## NpCl<sub>2</sub>F<sub>2</sub> [No. 2]
r2SCAN+rVV10 results
exfoliation energy normalised by in-plane area: 12.3 meV/Å^2
exfoliation energy E<sub>exf</sub>: 45 meV per atom
monolayer ionization potential: 7.59 eV
electron affinity of the monolayer: 6.04 eV

## RbPCl4 [C2/m]
r2SCAN+rVV10 results
exfoliation energy normalised by in-plane area: 5.8 meV/Å^2
exfoliation energy E<sub>exf</sub>: 17 meV per atom
E<sub>exf</sub> (lower-energy stacking): 8.6 meV/Å^2
monolayer ionization potential: 6.24 eV
electron affinity of the monolayer: 2.63 eV

## Ba2Al [I4/mmm]
r2SCAN+rVV10 results
exfoliation energy normalised by in-plane area: 34.6 meV/Å^2
exfoliation energy E<sub>exf</sub>: 205 meV per atom
single-layer electronic density of states at the Fermi energy: 0.66 per eV per atom
Φ<sub>monolayer</sub>: 2.49 eV
layer thickness between outermost atomic planes: 3.82 angstrom

## NaPH<sub>2</sub>Se<sub>2</sub> [No. 12]
r2SCAN+rVV10 results
exfoliation energy normalised by in-plane area: 16.4 meV/Å^2
exfoliation energy E<sub>exf</sub>: 51 meV per atom
monolayer ionization potential: 5.86 eV
electron affinity of the monolayer: 2.66 eV

## ordered Sn<sub>0.5</sub>Ge<sub>0.5</sub>Se [No. 11]
r2SCAN+rVV10 results
exfoliation energy normalised by in-plane area: 30.8 meV/Å^2
exfoliation energy E<sub>exf</sub>: 139 meV per atom
work function difference ΔΦ between the two faces of the monolayer: 0.39 eV

## In2GaF5 [C2/c]
r2SCAN+rVV10 results
exfoliation energy normalised by in-plane area: 16.3 meV/Å^2
exfoliation energy E<sub>exf</sub>: 37 meV per atom
E<sub>exf</sub> (lower-energy stacking): 20.3 meV/Å^2
monolayer ionization potential: 5.69 eV
electron affinity of the monolayer: 2.30 eV

## Mn2TiTe6 [C2/m]
r2SCAN+rVV10 results
exfoliation energy normalised by in-plane area: 20.6 meV/Å^2
exfoliation energy E<sub>exf</sub>: 86 meV per atom
E<sub>exf</sub> (lower-energy stacking): 22.5 meV/Å^2
single-layer electronic density of states at the Fermi energy: 0.45 per eV per atom
Φ<sub>monolayer</sub>: 4.86 eV

## NiS<sub>2</sub> (nickel disulfide) [No. 166]
r2SCAN+rVV10 results
exfoliation energy normalised by in-plane area: 20.7 meV/Å^2
exfoliation energy E<sub>exf</sub>: 66 meV per atom
E<sub>exf</sub> (lower-energy stacking): 22.5 meV/Å^2
monolayer ionization potential: 5.97 eV